Co2PtTe4 in Fd-3m, neutral Pt-on-Co antisite, 28-atom cell, from the pure elements / HSE06 hybrid DFT (remark: doubtful: it includes the strain energy of another functional's geometry) / energy of formation: -1.07 eV
SrCo3B2 in P6/mmm, No. 191, neutral B vacancy, 36-atom supercell, elemental reference states / r2SCAN meta-GGA / energy of formation: 2.19 eV
ordered Sn0.4Si0.1Ge0.5 in Cm, No. 8, neutral Sn vacancy (site 3 of 4), 30-atom supercell, elemental reference states / HSE06 hybrid DFT (remark: doubtful: it includes the strain energy of another functional's geometry) / energy of formation: 1.96 eV
Ga4Al4Se7S in P3m1, No. 156, neutral Al vacancy (site 2 of 4), 48-atom supercell, elemental reference states / r2SCAN+D3(BJ) / energy of formation: 2.82 eV